{"compound": "trigonal Ca3ZnGe5O14", "space_group": "P321", "system": "electrons", "method": "HSE06+SOC", "S (900 K, doping 1e+18 cm⁻³) [μV/K]": -516, "S (900 K, doping 1e+19 cm⁻³) [μV/K]": -320, "S (900 K, doping 1e+20 cm⁻³) [μV/K]": -142}
{"compound": "orthorhombic Cs2Ni3S4", "space_group": "Fmmm", "method": "r2SCAN", "vibrational free energy F_vib at T = 50 K [meV atom⁻¹]": 36, "vibrational free energy F_vib at T = 100 K [meV atom⁻¹]": 32, "vibrational free energy F_vib at T = 200 K [meV atom⁻¹]": 12, "vibrational free energy F_vib at T = 298 K [meV atom⁻¹]": -17, "vibrational free energy F_vib at T = 600 K [meV atom⁻¹]": -149, "vibrational free energy F_vib at T = 1000 K [meV atom⁻¹]": -382}